compound; symmetry; case; method; remark; result
CoCuNi6; P4/mmm, No. 123; -; MACE-MPA-0 (machine-learned potential); -; "Hill shear modulus 95.70 GPa; E_VRH 248.1 GPa; elastic stiffness coefficient c11 354.7 GPa; elastic stiffness coefficient c12 91.66 GPa; elastic stiffness coefficient c13 164.3 GPa; elastic stiffness coefficient c33 276.9 GPa"
Ru3WNb2Ti2; P4mm, No. 99; ordered P4mm structure with 17% unlike-atom pairs; HSE06; -; calculated band gap 0.00 eV
Ga4TeS3; Pm; -; HSE06+D3; -; mean atomic volume 24.5 A^3/atom
CdLi5Y4La2; I4/mmm, No. 139; -; SevenNet-l3i5 (machine-learned potential); -; lowest ω_opt(Γ) (< 0 if imaginary) 42.89 cm⁻¹
GaFe2La; P63/mmc, No. 194; AFM stacking of FM (11-20) layers; PBEsol; -; mean atomic volume 18.3 A^3/atom
TaS2; R-3m; at 4 GPa; MGGAC; -; "electronic density of states near the Fermi level (within about 0.2 eV) 0.460 states/eV per atom; average Fermi velocity 5.705 10⁵ m/s"
HgZnCdMgTe4; Pmm2, No. 25; uniaxial [010] strain of +2%; HSE12s; -; calculated minimum direct energy gap 1.504 eV
AcMnTeO6; P312; -; HSE06; doubtful: the run may have ended in a false, metastable or unconverged electronic or spin state; calculated band gap 0.00 eV
Sn2Pd2Sr; P4/nmm, No. 129; -; HSE06; -; calculated band gap 0.00 eV
ZnNaCs2F6; Fm-3m, No. 225; (111) in-plane biaxial strain of +0.5%; r²SCAN; -; "lattice parameter along the a axis 8.719 Å; D_calc 4.692 g cm⁻³; average nearest-neighbor distance 2.232 Å; smallest first-neighbour distance of fluorine 1.968 Å; longest F bond length in the first coordination shell 1.968 Å; strain along the (111) plane normal -0.355 %"
Mn4GaC2As; P-6m2; -; mTASK; -; "power reflection coefficient at 589 nm 58.09 %; n(589 nm) 2.446; k (589 nm) 3.386; n(193 nm) 1.833; k (193 nm) 2.443"
Al2Cr3ZrC2; P3m1, No. 156; -; PBEsol; -; mean atomic volume 12.2 A^3/atom